Computed values

Within PBEsol on rescaled r²SCAN geometries, off-center O_Ir paired with off-center S_Ir in Ir in Fm-3m, #225 (108-site cell, pair separation 2.92 Å (lattice sites 2.72 Å apart), no host neighbours in common, CN(O–Ir) = 3, CN(S–Ir) = 4) (remark: the same calculation in r2SCAN missed its lab check on indium's pairs in Cu and Ag; may include binding to the vacancies beside the guests) is found to have a binding energy (positive for attraction) of 0.768 eV.